{"formula": "Pd2SnGe", "sg": "Pmn2_1", "case": "-3% uniaxial strain along [100]", "xc": "r2SCAN meta-GGA", "a [angstrom]": 3.520, "b lattice parameter [angstrom]": 6.252, "cell length c [angstrom]": 6.432, "mass per unit volume [g/cm3]": 9.482, "mean nearest-neighbour (NN) spacing [angstrom]": 2.581, "shortest Sn–neighbor distance in the first coordination shell [angstrom]": 2.692}
{"formula": "SnGeS2TeSe", "case": "sheet", "xc": "DFT (PBE)", "a [angstrom]": 3.657, "b lattice parameter [angstrom]": 12.98, "mean nearest-neighbour (NN) spacing [angstrom]": 2.575, "distance between the outermost atomic planes [angstrom]": 3.970, "shortest Te–neighbor distance in the first coordination shell [angstrom]": 2.821, "first-shell Te bond distance (max.) [angstrom]": 2.961}